[PBEsol] Rb2CaMgF6 (Fm-3m), at 4.5 GPa: lowest optical phonon at the zone centre (negative if imaginary) = 63.51 cm⁻¹
[rigid-ion Morse (force field)] cubic TiSiO4 (titanium orthosilicate) (F-43m, cubic): lowest optical phonon at the zone centre (negative if imaginary) = 80.54 cm⁻¹